compound, case, theory, remark, "log10 θeq of the intact molecule at 250 °C, neglecting reactions"
OH-terminated amorphous SiO2 (4.1 OH nm⁻²), "tricarbonyl(1,3-cyclohexadiene)ruthenium adsorbed on a full inhibitor layer of (dimethylamino)trimethylsilane (bound by SiMe3(NMe2) + H* → SiC3H9* + C2H7N; 2.8 per nm²), cell footprint 1.45 nm², gas pressure set to 10 Pa", transition-state theory on optB88-vdW//r2SCAN+rVV10, not checked against measurements; one patch of a glass that a learned potential made; the slab has a lower form; with estimated vibrations, -7.8
amorphous Si3N4 with 4.3 NH2 and 4.3 NH per nm², "tetrakis(tert-butoxo)hafnium adsorbed on a full inhibitor layer of acetic acid (bound by AcOH + NH2* → C2H3O2* + NH3; 4.3 per nm²), less one molecule per cell,, 1.16 nm² cell, gas at 10 Pa", transition-state theory on HSE06-D3(BJ)//r2SCAN+rVV10, not checked against measurements; crowded by its periodic images; one patch of a glass that a learned potential made; the slab has a lower form; with estimated vibrations, -9.4
bare ruthenium(0001), "isopropoxodimethylaluminium adsorbed on a full inhibitor layer of acetic acid (bound by AcOH → C2H3O2* + ½ H2; 7.6 per nm²), less one molecule per cell,, cell footprint 1.57 nm², gas pressure set to 10 Pa", transition-state theory on optB88-vdW//r2SCAN+rVV10, "not checked against measurements; the inhibitors move aside, over an unknown barrier; with estimated vibrations", -6.2